Cs₄Zn₂SnGeTe₈ [Cc] was studied in r2SCAN+rVV10, where its density equals 4.87 g/cm³, its energy above competing phases equals 2 meV/atom and its cohesive energy equals 2.90 eV/atom.
MgZnTe₂ [P3m1] was studied in r2SCAN+rVV10, where its volume equals 28.1 Å³/atom.
YScTe₂ [P3̄m1] was studied in r2SCAN meta-GGA, where its bulk modulus equals 65 GPa.
Within r2SCAN meta-GGA, the (100) surface plane of TaIrAl [Cmcm] is found to have a surface energy of 2.29 J/m2.